- SnGeO4 (space group No. 164): HSEsol theoretical Eg^dir 3.103 eV